Simulation summary

Compound; Symmetry; Theory; Result
C₁₈H₂₄FeN₁₄O₆; R3̄, No. 148; r²SCAN+rVV10; "electron DOS mass m_de 19 m₀; N_C (300 K) 2.1e+21 cm^-3; energy separation between the two lowest conduction bands 0.42 eV; hole DOS mass m_dh 33 m₀; effective DOS N_v (T = 300 K) 4.8e+21 cm^-3; E(VB) − E(VB−1) 0.00 eV"
Tl₂NiAsF₆; P1̄, No. 2; r²SCAN+U; "electron DOS mass m_de 6.2 m₀; N_C (300 K) 3.9e+20 cm^-3; separation between the lowest conduction band and the next one of the same spin 1.62 eV; hole effective mass m_p* 3.1 m₀; hole DOS mass m_dh 3.4 m₀; effective DOS N_v (T = 300 K) 1.6e+20 cm^-3"
Rb₅I₃Br₂; C2/m, No. 12; r²SCAN+rVV10; "electron DOS mass m_de 0.36 m₀; N_C (300 K) 5.4e+18 cm^-3; energy separation between the two lowest conduction bands 1.31 eV; hole effective mass m_p* 3.0 m₀; hole DOS mass m_dh 3.8 m₀; effective DOS N_v (T = 300 K) 1.9e+20 cm^-3"
Rb3Cd2MnF9; P-3m1; r²SCAN+U; "electron DOS mass m_de 0.49 m₀; N_C (300 K) 8.6e+18 cm^-3; separation between the lowest conduction band and the next one of the same spin 1.73 eV; hole effective mass m_p* 2.8 m₀; hole DOS mass m_dh 4.2 m₀; effective DOS N_v (T = 300 K) 2.2e+20 cm^-3"
BaNiScS₃ (barium nickel scandium sulfide); P1̄, No. 2; r²SCAN; "electron DOS mass m_de 7.4 m₀; N_C (300 K) 5.1e+20 cm^-3; separation between the lowest conduction band and the next one of the same spin 0.00 eV; hole effective mass m_p* 1.9 m₀; hole DOS mass m_dh 2.7 m₀; effective DOS N_v (T = 300 K) 1.1e+20 cm^-3"
Cs₂KYbBr₆ (cesium potassium ytterbium bromide); Fm3̄m, No. 225; r²SCAN+rVV10; "electron DOS mass m_de 13 m₀; N_C (300 K) 1.2e+21 cm^-3; separation between the lowest conduction band and the next one of the same spin 4.58 eV; hole effective mass m_p* 2.6 m₀; hole DOS mass m_dh 6.8 m₀; effective DOS N_v (T = 300 K) 4.4e+20 cm^-3"
Ag3GeP7; P21/m; r²SCAN; "electron DOS mass m_de 0.66 m₀; N_C (300 K) 1.3e+19 cm^-3; energy separation between the two lowest conduction bands 0.34 eV; hole effective mass m_p* 0.61 m₀; hole DOS mass m_dh 1.0 m₀; effective DOS N_v (T = 300 K) 2.7e+19 cm^-3"
C17H15IO2S; P-1; r²SCAN+rVV10; "electron DOS mass m_de 5.1 m₀; N_C (300 K) 2.9e+20 cm^-3; energy separation between the two lowest conduction bands 0.05 eV; hole effective mass m_p* 5.1 m₀; hole DOS mass m_dh 5.4 m₀; effective DOS N_v (T = 300 K) 3.2e+20 cm^-3"